Calculated properties

Ca2F3Cl (R3m, #160)
functional: PBEsol
me*: 0.57 m0

Ge2HfSnO6 (I4/m)
functional: PBEsol
me*: 0.40 m0